DFT results

optB88-vdW gives the (10-10) face of rhombohedral W5Mo3 (#155) (4.1 Å thick layer) a density of states within about 0.2 eV of the Fermi level of 1.056 states/eV per atom. WC gives the (110) face of tetragonal MnFe8 (#139) (11.8 Å thick layer) a density of states within about 0.2 eV of the Fermi level of 1.130 states/eV per atom, a spin polarisation near the Fermi level of 26.30 % and a largest spin moment on one atom of 2.357 μB. TM predicts that the (100) surface of LaBi3 (I4/mmm) (11.8 Å film) has a density of states within about 0.2 eV of the Fermi level of 0.585 states/eV per atom. PBEsol gives monoclinic Hf4S (#13) a density of states within about 0.2 eV of the Fermi level of 0.554 states/eV per atom.